First-principles data

| Crystal | System | Functional | Remark | Result |
|---|---|---|---|---|
| Si40C44H60 model of a-SiC:H at 42 at% H | reaction Si-H + CH3OH → Si-OCH3 + H2 of one molecule with one Si-H bond, at one 1.5 Å bond picked for a low transition state and for a low product, with the attacked Si bonded to 1 H and 3 C, and the leaving H to 1 Si, with the molecule beside it, before it reacts | r2SCAN+rVV10 | the glass is a bond-switching model | leaving-group distance d(Si–H_lg) at the attacked Si 1.50 Å; Si(attacked)–O(molecule) distance 3.78 Å; distance between the O of the molecule and the transferred H 0.97 Å; H···H separation (leaving atom to transferred atom) 2.20 Å |
| silicon (amorphous, hydrogenated, 10 at.% H, cell formula H12Si108) | reaction Si-H + HCl → Si-Cl + H2 of one molecule with one Si-H bond, at one 1.5 Å bond picked for a low product, with the attacked Si bonded to 1 H and 3 Si, and the leaving H to 1 Si, with the molecule beside it, before it reacts | r2SCAN+rVV10 | a learned potential made the glass | leaving-group distance d(Si–H_lg) at the attacked Si 1.48 Å; Si(attacked)–Cl(molecule) distance 3.92 Å; distance between the Cl of the molecule and the transferred H 1.30 Å; H···H separation (leaving atom to transferred atom) 2.41 Å |